Calculated properties

Within DD-RSH-CAM, Cl on the P site in ordered Ga₀.₇₅Al₀.₂₅P [P-43m, #215] (ordered alloy) (remark: this charge state isn't settled) is found to have a dNN(Cl–Al) at q = +2 of 2.41 angstrom, an off-centre displacement of the Cl atom at charge +2 of 0.08 angstrom, a dNN(Cl–Al) at q = +1 of 2.34 angstrom, an off-centre displacement of the Cl atom at charge +1 of 0.11 angstrom, a dNN(Cl–Al) at q = 0 of 2.23 angstrom and an off-centre displacement of the Cl atom at charge 0 of 0.96 angstrom.

Within r2SCAN, interstitial Cl in luzonite Ga3AlAs4 [P-43m] (an ordered alloy) is found to have a dNN(Cl–Al) at q = +1 of 2.20 angstrom and a dNN(Cl–Al) at q = -1 of 2.27 angstrom.